{"compound": "the Σ7 (321)[-111] symmetric tilt grain boundary in fcc Rh", "method": "DFT (r2SCAN)", "remark": "this method missed its lab check", "excess energy of the grain boundary per unit area [J/m²]": 1.349, "excess volume per unit area [Å]": 0.25}